Computed values

LaNiCu₁₁ (space group No. 2), Hᵢ⁰, 26 atoms per supercell by DFT (PBEsol) => density of states within about 0.4 eV of the Fermi energy 0.366 states/eV per atom
Y₃PtAu₂In₃ (space group No. 157), Hᵢ⁰, 27 atoms per supercell by DFT (r2SCAN) => density of states within about 0.4 eV of the Fermi energy 0.417 states/eV per atom
CaPtGe (space group No. 14), Al_Ge, dopant: Al, 25% by DFT (r2SCAN) => density of states within about 0.4 eV of the Fermi energy 0.302 states/eV per atom
Ag10Au2AlSn3 (space group Pmm2), far pair by SCAN+rVV10 (remark: doubtful) => density of states within about 0.4 eV of the Fermi energy 0.265 states/eV per atom
MnPt₁₂In₃ (space group No. 123) by DFT (PBEsol) => density of states within about 0.4 eV of the Fermi energy 0.702 states/eV per atom, spin polarization near the Fermi level 14.37 %, highest spin moment of any atom 3.668 μ_B
Ru5CuAl6 (space group Immm) by DFT (PBEsol) => density of states within about 0.4 eV of the Fermi energy 0.557 states/eV per atom
Sc₃TiN₄ (space group No. 65), Ti_Sc⁰ (site 1 of 2), 32 atoms per supercell by DFT (LDA) => density of states within about 0.4 eV of the Fermi energy 0.220 states/eV per atom
TaMoS₂Te₂ (space group No. 156), Cl_S (site 2 of 4), 1 in every 12 substituted by rVV10 => density of states within about 0.4 eV of the Fermi energy 0.643 states/eV per atom, spin polarization near the Fermi level 0.25 %, highest spin moment of any atom 0.214 μ_B